Calculated properties

Nb2V3Al (P63/mmc), (10-10) surface, 4.2 Å film by SG4 (remark: doubtful: it includes the strain energy of another functional's geometry) => surface energy per unit area 2.83 J/m²
HfSeTe (Pm), Sb on the Se site (Sb_Se) (site 2 of 4), 1 in 8 by r2SCAN+D3(BJ) => a-axis lattice constant 6.666 Å, b-axis lattice constant 3.854 Å, c-axis length 13.21 Å, mean dopant–neighbour distance over the 3 closest atoms 2.879 Å, lattice volume change on a per-atom basis -0.438 %
La2PtCu3Al4 (P-4m2), Tl substituting for Al (site 2 of 3), 1 in 16 by r2SCAN+SOC => substitution energy 0.65 eV
LuSi2NbO8 (I-4), neutral O vacancy (V_O) (site 1 of 2), 60-atom cell, from the pure elements by WC (remark: doubtful: it includes the strain energy of another functional's geometry) => defect formation energy 5.45 eV
SrCa2Au3 (P4/mmm), (101) surface, 13.8 Å film by DFT (LDA) => density of states N(E) averaged over approximately EF ± 0.2 eV 0.674 states/eV per atom
VPt12Zn3 (P4/mmm) by hybrid DFT (HSE06) => density of states N(E) averaged over approximately EF ± 0.4 eV 0.498 states/eV per atom
MgLaAg2 (P63/mmc) by PET-OMat-S (machine-learned potential) => min. optical phonon freq. at Γ (imag. as negative) 54.25 1/cm
CuAgMnSiS4 (I-4) by LDA+U+SOC => largest on-site spin moment 4.498 μ_B, max. abs. orbital moment on a single atom 0.004 μ_B
Mg2In5Bi (Pbam), (100) surface, 10.2 Å film by hybrid DFT (HSE06) (remark: doubtful: it includes the strain energy of another functional's geometry) => surface energy per unit area 0.40 J/m²
HfCu2 (P6/mmm), Ag on the Cu site (Ag_Cu), 1 in 24 by vdW-DF2 (remark: doubtful: it includes the strain energy of another functional's geometry) => substitution energy 0.60 eV
Ba2NiN2 (I4/mmm), (001) facet, 18.9 Å film by r2SCAN+rVV10 => net magnetic moment μ 0.40 Bohr magnetons per atom
PbSn4Se5 (C2/m), (100) facet, 12.2 Å film by SG4 (remark: doubtful: the cells may differ in a second way, such as a distortion that only some of them made, so their differences needn't come from the stated change) => electron affinity (EA) 4.10 eV
thortveitite-type dicalcium diarsenate (C2/m), Se on the O site (Se_O) (site 1 of 3), 1 in 21 by SevenNet-l3i5 (machine-learned potential) (remark: doubtful: the cell's symmetry or starting geometry may have kept it from a lower structure) => substitution energy 3.04 eV
CaIrP (P213), Co on the Ir site (Co_Ir), 1 in 8 by DFT-PBEsol => substitution energy 0.47 eV
Tl2BiAsTe4 (P2/m), Si substituting for As, 1 in 4 by DFT (r2SCAN) => substitution energy 0.62 eV
Au8In (C2/m), neutral interstitial H atom (H_i), 27-atom cell by GAM => density of states N(E) averaged over approximately EF ± 0.4 eV 0.265 states/eV per atom